First-principles data

NaGaS2 (space group I-42d), (110) surface
functional: r²SCAN
ionisation energy: 6.02 eV